Calculated properties

Y2CoVN4 in Pmmm
functional: r²SCAN
largest atomic magnetic moment: 1.31 Bohr magnetons
magnetization: 0.00 T
magnitude of the spin polarization at the Fermi level: 0.00 %
lowest energy among non-FM spin configurations, referenced to FM: -17 meV per magnetic atom

Ni2GaO4 in Fd-3m
functional: r2SCAN+U
largest atomic magnetic moment: 1.48 Bohr magnetons
magnetization: 0.50 T
magnitude of the spin polarization at the Fermi level: 100 %
lowest energy among non-FM spin configurations, referenced to FM: 16.4 meV per magnetic atom

KLaRe2O6 in Pmn21
functional: HSE06
largest atomic magnetic moment: 1.28 Bohr magnetons
magnetization: 0.00 T
lowest energy among non-FM spin configurations, referenced to FM: -411 meV per magnetic atom

MgNiTi4N6 in C2/m
functional: r²SCAN
remark: the magnetic order is undecided
largest atomic magnetic moment: 0.73 Bohr magnetons
magnetization: 0.06 T
magnitude of the spin polarization at the Fermi level: 13 %
lowest energy among non-FM spin configurations, referenced to FM: 0.0 meV per magnetic atom